DFT results

## orthorhombic Nd-Cu-Al compound Nd₃CuAl₅ in Amm2, no spin
r2SCAN results
mass per unit volume: 5.17 g/cc
Fermi-level density of states: 0.467 per eV per atom

## monoclinic calcium nickel oxide Ca₂Ni₂O₅ in C2
r2SCAN+U results
volume: 13.9 Å³/atom